According to r²SCAN with independent particles and HSE06's gap, where absorption reaches 1 per μm, dolomite-type MgSn(BO3)2 (remark: by direct transitions alone, 0.12 eV above the indirect gap) has a photon energy at which the absorption coefficient reaches 1 μm⁻¹ of 6.02 eV.
At the r²SCAN with independent particles and HSE06's gap, where absorption reaches 1 per μm level, Al2V4O9 (P-3c1) shows a photon energy at which the absorption coefficient reaches 1 μm⁻¹ of 2.34 eV.
At the r²SCAN+rVV10 with independent particles and HSE06's gap, where absorption reaches 1 per μm level, InAlSb2 (P-4m2) shows a photon energy at which the absorption coefficient reaches 1 μm⁻¹ of 1.36 eV.
According to r²SCAN with independent particles and HSEsol's gap, where absorption reaches 1 per μm, Ba2CdAsP (Cmc2_1, orthorhombic) (gap: own, wavelength: 589, thickness: 500) has a photon energy at which the absorption coefficient reaches 1 μm⁻¹ of 1.40 eV.
According to r²SCAN with independent particles and HSE06's gap, where absorption reaches 1 per μm, NaTaN2 (R-3m) (gap: HSE06, wavelength: 589, thickness: 500) (remark: by direct transitions alone, 0.65 eV above the indirect gap) has a photon energy at which the absorption coefficient reaches 1 μm⁻¹ of 2.94 eV.
At the r²SCAN with independent particles and HSE06's gap, where absorption reaches 1 per μm level, wolframite-type indium niobate (gap: HSE06, wavelength: 589, thickness: 500) (remark: by direct transitions alone, 0.20 eV above the indirect gap) shows a photon energy at which the absorption coefficient reaches 1 μm⁻¹ of 5.07 eV.
According to an independent-particle absorption spectrum (r²SCAN, shifted to HSE06's gap), orthorhombic Ca2Si (Pnma) (remark: 0.56 eV above the gap) has a photon energy at which the absorption coefficient reaches 1 μm⁻¹ of 1.11 eV.
According to r²SCAN with independent particles and HSE06's gap, where absorption reaches 1 per μm, Ba3Ge6O9N4 (P3) (gap: HSE06, wavelength: 589, thickness: 500) (remark: by direct transitions alone, 0.53 eV above the indirect gap) has a photon energy at which the absorption coefficient reaches 1 μm⁻¹ of 5.29 eV.
According to r²SCAN with independent particles and HSE06's gap, where absorption reaches 1 per μm, yttrium scandate (YScO3) (P6_3cm, hexagonal) (gap: HSE06, wavelength: 589, thickness: 500) (remark: 0.81 eV above the gap) has a photon energy at which the absorption coefficient reaches 1 μm⁻¹ of 5.69 eV.
At the r²SCAN with independent particles and r²SCAN0's gap, where absorption reaches 1 per μm level, BaPbO3 (Imma) (gap: own, wavelength: 589, thickness: 500) (remark: 0.68 eV above the gap) shows a photon energy at which the absorption coefficient reaches 1 μm⁻¹ of 1.91 eV.
At the r²SCAN with independent particles and HSE06's gap, where absorption reaches 1 per μm level, LiGaS2 (Pna21) shows a photon energy at which the absorption coefficient reaches 1 μm⁻¹ of 4.31 eV.
At the r²SCAN+rVV10 with independent particles and HSE06's gap, where absorption reaches 1 per μm level, SrAg2SiSe4 (I222) (remark: by direct transitions alone, 1.38 eV above the indirect gap) shows a photon energy at which the absorption coefficient reaches 1 μm⁻¹ of 2.35 eV.
At the r²SCAN+rVV10 with independent particles and HSE06's gap, where absorption reaches 1 per μm level, MgHgTe2 (R3m) shows a photon energy at which the absorption coefficient reaches 1 μm⁻¹ of 1.06 eV.
At the r²SCAN with independent particles and HSEsol's gap, where absorption reaches 1 per μm level, Ag2CdSiTe3S (Cm, monoclinic) (gap: own, wavelength: 589, thickness: 500) (remark: by direct transitions alone, 0.28 eV above the indirect gap) shows a photon energy at which the absorption coefficient reaches 1 μm⁻¹ of 1.43 eV.
According to r²SCAN with independent particles and HSEsol's gap, where absorption reaches 1 per μm, Rb2CdSnS4 (I-42m, tetragonal) (gap: own, wavelength: 589, thickness: 500) has a photon energy at which the absorption coefficient reaches 1 μm⁻¹ of 3.28 eV.
At the r²SCAN with independent particles and HSE06's gap, where absorption reaches 1 per μm level, Pb2Ti3O8 (C2/m, monoclinic) (remark: by direct transitions alone, 0.75 eV above the indirect gap) shows a photon energy at which the absorption coefficient reaches 1 μm⁻¹ of 3.90 eV.
At the r²SCAN with independent particles and HSE06's gap, where absorption reaches 1 per μm level, Te2Se (P6_3mc, hexagonal) (remark: by direct transitions alone, 0.14 eV above the indirect gap) shows a photon energy at which the absorption coefficient reaches 1 μm⁻¹ of 0.73 eV.
At the r²SCAN with independent particles and HSE06's gap, where absorption reaches 1 per μm level, calcite-type manganese(II) carbonate (remark: by direct transitions alone, 0.17 eV above the indirect gap) shows a photon energy at which the absorption coefficient reaches 1 μm⁻¹ of 5.54 eV.
At the r²SCAN with independent particles and HSE06's gap, where absorption reaches 1 per μm level, orthorhombic perovskite calcium titanium oxide (gap: HSE06, wavelength: 589, thickness: 500) shows a photon energy at which the absorption coefficient reaches 1 μm⁻¹ of 3.99 eV.
At the r²SCAN with independent particles and HSE06's gap, where absorption reaches 1 per μm level, PbGa2O5 (Cmcm, orthorhombic) (gap: HSE06, wavelength: 589, thickness: 500) (remark: by direct transitions alone, 0.69 eV above the indirect gap) shows a photon energy at which the absorption coefficient reaches 1 μm⁻¹ of 3.02 eV.
At the r²SCAN with independent particles and HSE06's gap, where absorption reaches 1 per μm level, Hf2ZrN4 (Pnma, orthorhombic) (remark: 0.35 eV above the gap) shows a photon energy at which the absorption coefficient reaches 1 μm⁻¹ of 2.34 eV.
According to r²SCAN with independent particles and r²SCANh's gap, where absorption reaches 1 per μm, Li2Ta4O11 (R-3c) (gap: own, wavelength: 589, thickness: 500) (remark: by direct transitions alone, 0.22 eV above the indirect gap) has a photon energy at which the absorption coefficient reaches 1 μm⁻¹ of 5.04 eV.
According to r²SCAN+rVV10 with independent particles and HSE06's gap, where absorption reaches 1 per μm, Cs2LiTaTe4 (Fddd, orthorhombic) has a photon energy at which the absorption coefficient reaches 1 μm⁻¹ of 2.26 eV.
At the r²SCAN with independent particles and HSE06's gap, where absorption reaches 1 per μm level, Cs4KLiGa2F12 (R-3m, rhombohedral) (remark: 0.31 eV above the gap) shows a photon energy at which the absorption coefficient reaches 1 μm⁻¹ of 9.00 eV.